## Fe$_{3}$V (space group Pm$\bar{3}$n)
MS-B86bl results
remark: doubtful
formation energy: -0.1 eV/atom

## Si$_{3}$C$_{4}$ (space group C2/m), +3% shear deformation between [100] and [010]
GFN1-xTB (tight binding) results
electron effective mass: 0.64 m_e

## PtAg$_{2}$Sr$_{2}$O$_{2}$Se$_{2}$ (space group I4/mmm)
MACE-MPA-0 (machine-learned potential) results
remark: doubtful: it relaxed to a cell whose proportions differ from the given one's by over 8%
bulk modulus: 66 GPa

## Pt$_{2}$TiY (space group P4/mmm)
PET-OMAD-S (machine-learned potential) results
elastic constant C44: 33.92 GPa
Poisson's ratio (Hill average): 0.376
longitudinal speed of sound in a polycrystal: 4.013 km/s
transverse speed of sound in a polycrystal: 1.789 km/s
elastic Debye temperature: 229.4 K